[CCSD(T)//ωB97X-D3(BJ)] Cl-atom loss on electron ionization of gaseous GaCl₂(AsH₃) (products: GaCl(AsH₃)⁺ + Cl + 2 e⁻) (remark: not checked against measurements): reaction threshold energy from thermochemistry at 0 K = 10.64 eV
[PBE0-D3(BJ)//ωB97X-D3(BJ)] gas-phase dissociative electron attachment e⁻ + SnH(vinyl) → Sn(vinyl) + H⁻ (remark: not checked against measurements): reaction threshold energy from thermochemistry at 0 K = 1.93 eV
[r²SCAN-D4//ωB97X-D3(BJ)] the gas-phase dissociative electron attachment e⁻ + RuEt(CO)2 → Ru(CO)2 + C2H5⁻ (remark: not checked against measurements): reaction threshold energy from thermochemistry at 0 K = 2.89 eV
[B2GP-PLYP-D3(BJ)//ωB97X-D3(BJ)] RhI(CO)₂⁻ formation from gaseous RhI(CO)₃ by electron-induced dipolar dissociation with loss of CO⁺ (remark: not checked against measurements): reaction threshold energy from thermochemistry at 0 K = 13.00 eV
[CCSD(T)//ωB97X-D3(BJ)] gas-phase dissociative electron attachment e⁻ + InH2(OiPr) → InH2⁻ + OiPr (remark: not checked against measurements): reaction threshold energy from thermochemistry at 0 K = 2.12 eV
[r²SCAN-D4//ωB97X-D3(BJ)] gas-phase dissociative electron attachment e⁻ + Zr(CH2SiMe3)Cl3 → Zr(CH2SiMe3)Cl2 + Cl⁻ (remark: not checked against measurements): reaction threshold energy from thermochemistry at 0 K = 1.58 eV
[B2GP-PLYP-D3(BJ)//ωB97X-D3(BJ)] the gas-phase dissociative ionization e⁻ + SiMe3(OPh) → SiMe2(OPh) + CH3⁺ + 2 e⁻ (remark: not checked against measurements): reaction threshold energy from thermochemistry at 0 K = 13.68 eV
[B2GP-PLYP-D3(BJ)//ωB97X-D3(BJ)] the gas-phase dissociative ionization e⁻ + AlCl2(OSiH3) → AlCl(OSiH3) + Cl⁺ + 2 e⁻ (remark: not checked against measurements): reaction threshold energy from thermochemistry at 0 K = 17.83 eV
[PBE0-D3(BJ)//ωB97X-D3(BJ)] dissociative attachment process e + HfCl₄(NH₃) → Cl + HfCl₃(NH₃)⁻ in the gas phase (remark: not checked against measurements): reaction threshold energy from thermochemistry at 0 K = 4.29 eV
[r²SCAN-D4//ωB97X-D3(BJ)] the gas-phase dissociative electron attachment e⁻ + Cu(acac)(NH3) → Cu(acac)⁻ + NH3, acac: acetylacetonato (remark: not checked against measurements): reaction threshold energy from thermochemistry at 0 K = 0.80 eV
[PBE0-D3(BJ)//ωB97X-D3(BJ)] gas-phase dissociative electron attachment e⁻ + B(allyl)Cl2 → BCl2 + allyl⁻ (remark: not checked against measurements): reaction threshold energy from thermochemistry at 0 K = 3.24 eV
[PBE0-D3(BJ)//ωB97X-D3(BJ)] gas-phase electron-impact dissociative ionization C₅F₁₀O + e⁻ → CF₃CFC(O)CF₃⁺ (rearranged) + CF₃ + 2e⁻, parent molecule: perfluoro(3-methyl-2-butanone): reaction threshold energy from thermochemistry at 0 K = 13.19 eV
[PBE0-D3(BJ)//ωB97X-D3(BJ)] gas-phase dissociative ionization e⁻ + Zr(MeCp)Me → ZrMe + MeCp⁺ + 2 e⁻ (remark: not checked against measurements; a ground state's spin is unsure): reaction threshold energy from thermochemistry at 0 K = 12.46 eV
[CCSD(T)//ωB97X-D3(BJ)] gas-phase dissociative electron attachment e⁻ + SiMe2(OH) → SiMe(OH)⁻ + CH3 (remark: not checked against measurements): reaction threshold energy from thermochemistry at 0 K = 2.14 eV
[PBE0-D3(BJ)//ωB97X-D3(BJ)] gas-phase dissociative electron attachment e⁻ + InH2(tBu) → InH2⁻ + tBu (remark: not checked against measurements): reaction threshold energy from thermochemistry at 0 K = 0.71 eV
[B2GP-PLYP-D3(BJ)//ωB97X-D3(BJ)] the gas-phase dissociative ionization e⁻ + TaF5(SMe2) → TaF5 + Me2S⁺ + 2 e⁻ (remark: not checked against measurements): reaction threshold energy from thermochemistry at 0 K = 9.61 eV
[ωB97M-V//ωB97X-D3(BJ)] Cl-atom loss on electron ionization of gaseous InCl(OH) (products: In(OH)⁺ + Cl + 2 e⁻) (remark: not checked against measurements): reaction threshold energy from thermochemistry at 0 K = 11.11 eV
[B2GP-PLYP-D3(BJ)//ωB97X-D3(BJ)] the gas-phase dissociative ionization e⁻ + ScOCl → ScO + Cl⁺ + 2 e⁻ (remark: not checked against measurements): reaction threshold energy from thermochemistry at 0 K = 17.60 eV
[ωB97M-V//ωB97X-D3(BJ)] gas-phase electron-impact dissociative ionization e + TiCl₃(OCH₂CF₃) → TiCl₃⁺ + OCH₂CF₃ + 2e (remark: not checked against measurements): reaction threshold energy from thermochemistry at 0 K = 12.96 eV
[ωB97M-V//ωB97X-D3(BJ)] dissociation of an isolated RuS₂ molecule into RuS and S⁻ upon capture of a free electron (remark: not checked against measurements; unsure, as CCSD(T) disagrees; a ground state's spin is unsure): reaction threshold energy from thermochemistry at 0 K = 1.27 eV
[CCSD(T)//ωB97X-D3(BJ)] dissociation of an isolated BFI₂ molecule into BI₂ and F⁻ upon capture of a free electron (remark: not checked against measurements): reaction threshold energy from thermochemistry at 0 K = 3.50 eV
[ωB97M-V//ωB97X-D3(BJ)] gas-phase ion-pair formation e⁻ + Cu(acac)(OH2) → Cu(acac)⁻ + H2O⁺ + e⁻, acac: acetylacetonato (remark: not checked against measurements): reaction threshold energy from thermochemistry at 0 K = 12.86 eV
[r²SCAN-D4//ωB97X-D3(BJ)] gas-phase dissociative ionization e⁻ + SiH3(OMe) → SiH3⁺ + OCH3 + 2 e⁻ (remark: not checked against measurements): reaction threshold energy from thermochemistry at 0 K = 12.68 eV
[ωB97M-V//ωB97X-D3(BJ)] gas-phase dissociative ionization e⁻ + GeEtCl3 → GeCl3 + C2H5⁺ + 2 e⁻ (remark: not checked against measurements): reaction threshold energy from thermochemistry at 0 K = 11.23 eV
[B2GP-PLYP-D3(BJ)//ωB97X-D3(BJ)] dissociation of an isolated CF₃COOH molecule into CF₃CO₂ and H⁻ upon capture of a free electron, parent molecule: trifluoroacetic acid (remark: not checked against measurements): reaction threshold energy from thermochemistry at 0 K = 4.17 eV
[PBE0-D3(BJ)//ωB97X-D3(BJ)] gas-phase dissociative electron attachment e⁻ + GaCl2(NEtMe) → GaCl(NEtMe) + Cl⁻ (remark: not checked against measurements): reaction threshold energy from thermochemistry at 0 K = 0.76 eV